AuGe2LaPd in No. 119
functional: DFT (PBEsol)
c33: 170.7 GPa
c44: 52.21 GPa
orientationally averaged unscreened plasma frequency: 5.282 eV
ab-plane unscreened plasma frequency: 4.686 eV
intraband plasma energy for polarisation parallel to the c axis: 6.309 eV
orientation-averaged ρλ product: 13.43 10⁻¹⁶ Ω m²

Hg3SeSnTe3 in No. 123
functional: DFT (PBEsol)
c33: 108.5 GPa
c44: 16.54 GPa
Poisson's ratio (Voigt–Reuss–Hill average): 0.331
polycrystalline longitudinal elastic wave velocity v_l: 3.055 km/s
v_t (polycrystal): 1.534 km/s
Debye temperature derived from elastic moduli: 170.8 K